According to r2SCAN+rVV10, a free-standing (110) slab of tetragonal (P42/nmc) HfO2 with 4 cation layers (indexed on a 3.6 × 3.6 × 5.2 Å cell, bare, held to its symmetry) (remark: not checked against measurements; keeps its phase only while its symmetry is held) has a mean cation Bader charge in cation layer 1 (counted from the surface, mean of both faces) of 2.59 e and a mean cation Bader charge in cation layer 2 (counted from the surface, mean of both faces) of 2.66 e.

At the r2SCAN+rVV10 level, a free-standing (100) film of 8 cation layers cut from non-polar orthorhombic (Pbcn) ZrO2 (indexed on a 5.0 × 5.6 × 5.2 Å cell, bare) (remark: not checked against measurements; the Pbcn crystal isn't quite a minimum; it may have no barrier to the lower form; only metastable) shows a mean cation Bader charge in cation layer 1 (counted from the surface, mean of both faces) of 2.57 e, a mean cation Bader charge in cation layer 2 (counted from the surface, mean of both faces) of 2.66 e, a mean cation Bader charge in cation layer 3 (counted from the surface, mean of both faces) of 2.68 e and a mean cation Bader charge in cation layer 4 (counted from the surface, mean of both faces) of 2.68 e.